DFT results

- orthorhombic ZrSc2Pt3Zn3 (Amm2): r2SCAN meta-GGA bulk modulus 136 GPa
- orthorhombic SrLaSi3 (Cmcm): r²SCAN+SOC density of states within about 0.4 eV of the Fermi level 0.513 states/eV per atom
- rhombohedral Zr6RuIn (R-3), point defect V_Ru^{0}, calculated in a cell of 32 atoms: r2SCAN meta-GGA mean outward shift of the defect site's first shell of neighbours -0.126 Å, largest shift of a host atom 0.134 Å
- TiPt2, (010) film, about 8 Å thick: HSE06 hybrid DFT density of states within about 0.2 eV of the Fermi level 0.759 states/eV per atom
- tetragonal NdRh2B2C (I4/mmm), (100) surface plane, 3.8 Å slab: PBEsol+DMFT largest lasting moment of a d shell in the paramagnet 0.033 μB, largest instantaneous moment of a d shell 1.192 μB, mass enhancement of the quasiparticles 1.064
- tetragonal MgAgBi (P4/nmm), (001) surface plane, 13.7 Å slab: DFT (PBEsol) (remark: doubtful) work function 3.7 eV
- monoclinic Ta2Mo3S10 (Cm), atomically thin sheet, N = 2 layers: r²SCAN+D3(BJ) work function 6.1 eV
- monoclinic Mn2CoS6 (C2/m): HSE06 hybrid DFT density of states within about 0.4 eV of the Fermi level 0.219 states/eV per atom, spin polarisation near the Fermi level 39.24 %, largest spin moment on one atom 3.347 μB